Formula & System & Functional & Remark & Result \\
\hline
InGaZnO4 in a low-density amorphous state at 5.24 g/cm³ & O atom (bonded to 1 In, 1 Ga and 1 Zn; 3.89 Å from the defect) at interstitial H (charge -1; as a hydroxyl; nearest metals In at 2.4 Å, In at 2.5 Å, Zn at 2.6 Å, Zn at 2.8 Å and Ga at 3.1 Å) & DFT (r2SCAN) & not checked against measurements; a learned potential made the glass; metals trap two of the electrons, and in HSE06 such forms are almost never as stable as charge +1; includes a lasting rearrangement of the glass; without the cell's charged background, about 0.2 eV higher per unit of positive charge; with the core hole its sign may differ & initial-state O 1s binding-energy shift (relative to its element's mean in the defect-free film) -0.19 eV; initial-state O 1s binding-energy shift (relative to the same atom without the defect) -0.36 eV \\
RuO4 on hydroxylated α-cristobalite SiO2(101) with 4.9 Q3 silanols per nm² & molecularly adsorbed at 0.61 per nm² & rev-vdW-DF2//r2SCAN+rVV10 & the same calculation in r2SCAN+rVV10 missed its lab check & adsorption energy (negative if bound) -0.33 eV \\